Crystal, Case, Theory, Remark, Result
bare hexagonal La2O3(0001), "band of the Hf-O stretch of O bonded to Hf and two La (one mode per cell) at the reacting site after the step HfCl4 → HfCl3* + Cl*, 1.2 nm² cell", DFT-PBEsol, "other bonds also changed, which the equation doesn't show; the product may have lower forms", mean length of the stretching bonds 1.911 Å
Si3Ge (P-4m2) with Be on 2.08% of the Si sites (7.5×10²⁰ cm⁻³), "ordered alloy, periodic array of neutral dopants, site beside 2 Si and 2 Ge, at the undoped r2SCAN lattice, site symmetry mm2, no spin-orbit coupling", DFT (r2SCAN), "not checked against measurements; another form is close in energy, and other methods may prefer it", Fermi level below the valence band edge (undoped host with as many holes in jellium) 0.427 eV